Calculated properties

ZnCl2 adsorbed on Cu(111) was studied in optB88-vdW//rev-vdW-DF2 (remark: the same calculation in rev-vdW-DF2 missed its lab check; some starts fell apart, so it may be short-lived), where its surface binding energy of the adsorbate, Eb (negative if bound) equals -1.33 eV and its formation energy referenced to solid Zn and gas-phase HCl and H2 equals -2.21 eV. The reaction O-[C5H13O2Si]* + Hf(NMe2)4 → O-Hf(NMe2)3* + [C5H13O2Si]NMe2 (Hf(NMe2)4 = tetrakis(dimethylamido)hafnium) at a full inhibitor layer of trimethoxy(propyl)silane (bound by Si(nPr)(OMe)3 + H* → SiC5H13O2* + CH4O; 1.8 per nm²) on O-covered TiN(111) (1 ML O in the sites the next N layer would occupy), 1/3 of the O carrying H (10 Pa gas pressure, 1.62 nm² cell) was studied in transition-state theory on rev-vdW-DF2//r²SCAN+rVV10 (remark: not checked against measurements; from a constrained structure, not a true saddle; other bonds change too; the final products' energy is unknown; with estimated vibrations), where its log₁₀ of the net reaction rate per surface site (s⁻¹) at 150 °C, side reactions ignored equals -51.8, its log₁₀ of the net reaction rate per surface site (s⁻¹) at 250 °C, side reactions ignored equals -42.9 and its log₁₀ of the net reaction rate per surface site (s⁻¹) at 350 °C, side reactions ignored equals -36.9. cleavage of the Co(CO)2(NH3)–NO bond in gas-phase Co(CO)2(NO)(NH3) was studied in ωB97M-V//ωB97X-D3(BJ) (remark: not checked against measurements; spin-contaminated), where its bond dissociation energy at 0 K equals 1.78 eV. Interstitial H (charge 0; as H on metal; nearest metals Ga at 1.8 Å, Ga at 2.2 Å, Ga at 2.6 Å, Ga at 2.8 Å and Ga at 3.4 Å) in Ga2O3 in the amorphous phase was studied in LAK on r²SCAN geometries (remark: not checked against measurements; a learned potential made the glass; this form is never the stable one in HSE06), where its In, Ga and H hyperfine-induced ESR width (SD of the full spectrum about its centre) equals 19.5 mT, its square root of the second central moment of the full EPR spectrum due to In, Ga and H hyperfine interactions without the nucleus contributing most equals 9.6 mT and its unpaired-spin participation ratio relative to the cell size (about 180 atoms) equals 0.019. Within HSE, O vacancy close to the Si(001)/Al2O3 interface (6.7 Å inside amorphous Al2O3 from interface 1 between Al2O3 and the upper (001) surface of Si, 3-fold Al-coordinated site) (remark: one site in one model) is found to have a net spin moment, q = +2 of 0.00 Bohr magnetons and a shortest Al-Al distance across the vacancy in charge state +2 of 4.09 Å. Nb_Zr in free-standing monolayer 1T-ZrS2 was studied in r²SCAN+rVV10 (remark: such values missed their lab check), where its donor level (+/0) above Ev equals 0.96 eV, its donor level (+/0) below Ec equals 0.57 eV, its CTL (+1/0) w.r.t. vacuum equals -5.84 eV, its acceptor level (0/-) above Ev equals 1.45 eV, its acceptor level (0/-) below Ec equals 0.09 eV and its CTL (0/-1) w.r.t. vacuum equals -5.35 eV. A Zn atom (bonded to 3 O and 1 H; to 4 O without the defect; 1.75 Å from the defect) at interstitial H (charge -1; as H on metal; nearest metals Ga at 1.6 Å, Zn at 1.7 Å, In at 3.3 Å, Ga at 3.4 Å and In at 3.4 Å) in amorphous InGaZnO4 of low density (5.24 g/cm³) was studied in HSE06 on r²SCAN geometries (remark: such values missed their lab check; a learned potential made the glass; usually not the lowest form at this charge), where its ⁶⁷Zn quadrupolar coupling constant C_Q equals -21.1 MHz. Within r²SCAN+SOC, LuRu [Pm-3m] (remark: not checked against measurements) is found to have a (ħω_p)² of 52.5 eV². Within DD-r²SCAN, N on O's site next to interstitial H in monoclinic HfO2 [P21/c] (on the O site with 3 Hf neighbours at a mean 2.08 Å, net spin 1 μB at charge +1 and 0 μB at charge 0) (remark: one charge is never the lowest (negative U); such values missed their lab check) is found to have a classical (Franck-Condon) emission energy for radiative electron capture at charge +1 of 3.48 eV and an E_abs for electron photoemission to the conduction band from q = 0 (vertical) of 6.15 eV. F in an interstitial position (F_i) in sphalerite zinc(II) selenide (using elemental reference phases for the atomic chemical potentials) was studied in r²SCAN with HSE06 band edges (remark: a lower state may be missing; not checked against measurements), where its formation energy for EF in the middle of the band gap equals -2.06 eV and its favoured charge state with the Fermi energy at the middle of the band gap equals -1 e. the gas-phase dissociative electron attachment e⁻ + GeMe2(OMe) → GeMe(OMe) + CH3⁻ was studied in CCSD(T)//ωB97X-D3(BJ) (remark: not checked against measurements), where its thermodynamic energy threshold E_thr at 0 K equals 1.47 eV. Within ωB97M-V//ωB97X-D3(BJ), the gas-phase dissociative ionization e⁻ + SiCl3(StBu) → SiCl3⁺ + StBu + 2 e⁻ (remark: not checked against measurements) is found to have a thermodynamic energy threshold E_thr at 0 K of 11.55 eV. the formation of IrH(Me-amd)(NH2)(CO) from Ir(Me-amd)(CO) and NH3 by gas-phase oxidative addition (Me-amd: N,N'-dimethylacetamidinate) was studied in r²SCAN-D4//ωB97X-D3(BJ) (remark: the same calculation in ωB97M-V missed its lab check on activation energies), where its enthalpy barrier at 298 K with respect to the free reactants on the singlet potential energy surface equals -69.7 kJ mol⁻¹. cyclo[C(C(C)(CH3))CCC(CH)CHCH]* on Ru(0001) was studied in optB88-vdW//rev-vdW-DF2 (remark: the same calculation in rev-vdW-DF2 missed its lab check), where its ΔE_form (ref. CH4(g) and H2(g)) equals 10.05 eV. a-In2O3 with interstitial O (site that forms a peroxide in charge state 0, with O–In bond lengths of 2.15 and 2.40 Å for one O and 2.20, 2.23 and 2.26 Å for the other) was studied in HSE06 (relaxed in HSE06) (remark: a learned potential made the glass; not checked against measurements, and a related check on crystals missed; one site in one model), where its effective electron correlation energy (U) equals -1.03 eV. Within B3LYP-D4/C-PCM, the TS2 structure on the Ga–Sb cleavage pathway of GaCl2(H2O)-SbH2 (a molecular model of GaSb) reacting with HCl in water (3 further explicit waters, etchant at 1 mol/L, its parts already together, a path on which the metal first binds the new group; at this point: H transfer) is found to have an internuclear distance of the scissile Ga–Sb bond to the leaving group of 2.627 Å and a magnitude of the imaginary frequency ν‡ of 507 cm-1. Within optB88-vdW//rev-vdW-DF2, CH2NH(a) → CH2N(a) + H(a) on RhAl(110)-Al/Rh (remark: the same calculation in rev-vdW-DF2 missed its lab check) is found to have an activation energy from the adsorbed reactant of 0.88 eV and a transition-state energy relative to the gas-phase reactant of -0.45 eV. The reaction 1/2 I2(g) → I(surface) on I/NiSi(010) (coverage 3.5 atoms nm⁻², clean starting surface, Pnma cell with b shortest) (1.13 nm² surface cell) was studied in r²SCAN+rVV10 (remark: not checked against measurements; a rebuilt layer, which a real surface needn't reach; the starting surface has a lower form), where its average reaction energy from zero to this coverage equals -1.73 eV and its interval-averaged reaction energy (coverage from 0.9/nm² to the current coverage) equals -1.70 eV. An O atom (in C4O4W; bonded to C; O-C 1.17 Å) of reacted W(CO)6 (split into C4O4W (on Ir and O) and 2 × CO (on Ir)) on Ir(111)-(2×2) with 0.25 ML of O in fcc sites (coverage 0.98 × 10¹⁴ cm⁻²) was studied in RPBE ΔSCF on r²SCAN+rVV10 geometries (remark: its lab check passed, but had no case like this; other products may be lower), where its O 1s XPS peak position on a Fermi-referenced binding-energy scale calibrated with one measured line equals 530.71 eV. Within r²SCAN ΔSCF on r²SCAN+rVV10 geometries, an N atom (bonded to 2 H and C, and to Al of the surface) of intact adsorbed aniline on clean (110) surface of NiAl (coverage 1.08 × 10¹⁴ cm⁻²) (remark: not checked against measurements) is found to have a core-level N 1s binding-energy shift (relative to N bonded to 2 H and C in gaseous aniline, after adding the adsorbate-free surface's work function) of 0.09 eV, an initial-state part of the N 1s shift (relative to N bonded to 2 H and C in gaseous aniline, after adding the adsorbate-free surface's work function) of 2.48 eV and a final-state (screening) part of the N 1s shift (relative to N bonded to 2 H and C in gaseous aniline, after adding the adsorbate-free surface's work function) of -2.39 eV. An I atom (in I2Si; bonded to Si, and to Si of the surface; one of 2 alike) of reacted SiI4 (split into I2Si (on Si) and 2 × I (on Si)) on bare Si(100) p(2×2) surface with tilted dimers (coverage 0.85 × 10¹⁴ cm⁻²) was studied in r²SCAN ΔSCF on r²SCAN+rVV10 geometries (remark: not checked against measurements; other products may be lower), where its I 3d5/2 XPS chemical shift referenced to the I atom bonded to Si in the free SiI4 molecule equals -1.38 eV, its ΔBE_initial(I 3d5/2) vs. I bonded to Si in SiI4(g) equals 0.72 eV and its screening contribution to the I 3d5/2 binding energy shift with respect to I bound to Si in gaseous SiI4 equals -2.10 eV. Within harmonic transition-state theory on r²SCAN+rVV10//rev-vdW-DF2, CH2N(a) → CH2(a) + N(a) on Al3Sc(111)-Al/Sc (remark: the same calculation in rev-vdW-DF2 missed its lab check on barriers) is found to have a log10 of the forward rate constant in s⁻¹ at 200 °C of 1.1, a log10 of the forward rate constant in s⁻¹ at 300 °C of 3.2, a log10 of the forward rate constant in s⁻¹ at 400 °C of 4.6 and a base-10 logarithm of the per-site reverse rate constant in s⁻¹ at 300 °C and unit coverages of -4.4. Within rev-vdW-DF2//r²SCAN+rVV10, the reaction Zn(OH)2* → Zn vacancy + Zn(OH)2(g) at a top Zn atom (originally bonded to 4 F and 1 O) on fluorinated ZnO(10-10) in the wurtzite structure, 11.9×10¹⁴ F/cm² (1.34 nm² surface cell) (remark: not checked against measurements; the surface is metastable, as it has a lower form) is found to have an E_des(etch product) of 2.74 eV. An O atom (in CH3O; bonded to C, and to 3 Mo of the surface) of the adsorbed product of the step MeOH → OMe* + H* (MeOH dissociates at a bond to H) on Mo(110), with half a layer of O in threefold hollows (2×1) (coverage 0.89 per nm²) was studied in r²SCAN on r²SCAN+rVV10 geometries (remark: the product may have lower forms), where its Bader charge on O in the ground state equals -1.16 e, its QTAIM charge of O in the presence of the core hole, including the hole's charge equals -0.75 e and its extra electrons in the adsorbate's Bader volumes with the core hole relative to the ground state (overestimate of charge transfer) equals 0.48.